Calculated properties

compound & space group & system & method & remark & ¹¹⁹Sn isotropic hyperfine parameter [MHz] & anisotropic ¹¹⁹Sn hyperfine coupling constant b (A∥ = a + 2b) [MHz] \\
\hline
rutile SnO2 & P42/mnm & Ti on Sn's site, charge +1, spin 1/2, about C2v symmetry, nucleus: Sn with 6 O at 2.06 to 2.09 Å, 4.2 Å from the atom with the most spin, mean of 4 alike & PBEsol on HSE06 geometries & the isotropic part lacks core polarization & 18.8 & -0.26 \\